First-principles data

formula  space group  method  formation energy from the elements [eV/atom]
SbTiO₃  R3m  RPA@r²SCAN  -2.13